DFT results

With r2SCAN, we obtain for the P interstitial in tetragonal ruthenium oxide RuO<sub>2</sub> [P4<sub>2</sub>/mnm] (ground-state interstitial configuration, 3 O nearest neighbours of P, Ru host atoms displaced from ideal positions) (remark: run without spin, though r2SCAN would give the crystal moments) a minimum P-O distance of 1.54 angstrom and a P offset from the closest perfect-lattice Ru position (a vacancy) of 0.73 angstrom.